Formula & Case & Theory & E(ε) − E(0) [meV/atom] & Mean biaxial stress (tension positive) [GPa] \\
\hline
4H-Ge & biaxial ε$_∥$ = +2.25%, (10-10) plane & MACE-MPA-0 (machine-learned potential) & 11.17 & 3.246 \\